Q: What does DFT (r2SCAN) give for Na2W4O13 (P-1)?
A: The formation enthalpy is -2.26 eV/atom.

Task: estimate the DFT (r2SCAN) result for Ti2Zn3Si (P4/mmm).
Answer: formation enthalpy -0.34 eV/atom

Q: What does r2SCAN+U give for Cu2SiO4 (I-42m)?
A: The formation enthalpy is -1.71 eV/atom.

Q: What does hybrid DFT (HSE06) give for Pb2ScOsO6 (R3)?
A: The formation enthalpy is -1.71 eV/atom.

Task: estimate the DFT (r2SCAN) result for BaB4O7 (Pmn21).
Answer: formation enthalpy -2.81 eV/atom

Task: estimate the r2SCAN+rVV10 result for Au5SbS4 (P-1).
Answer: formation enthalpy -0.08 eV/atom

Q: What does DFT (r2SCAN) give for GeTaO4 (Imma)?
A: The formation enthalpy is -2.43 eV/atom.

Task: estimate the DFT (r2SCAN) result for AuGaHfO3 (P-1).
Answer: formation enthalpy -2.39 eV/atom

Task: estimate the DFT (r2SCAN) result for Ca2MgBe6Al3P9 (P63).
Answer: formation enthalpy -0.69 eV/atom

Task: estimate the DFT (r2SCAN) result for Co4Ni4Pd (I4/mmm).
Answer: formation enthalpy 0.04 eV/atom

Q: What does DFT (r2SCAN) give for Cu2RuO3 (P-1)?
A: The formation enthalpy is -0.78 eV/atom.

Task: estimate the r2SCAN+rVV10 result for MgCoCuZn2As3 (P21/m).
Answer: formation enthalpy -0.21 eV/atom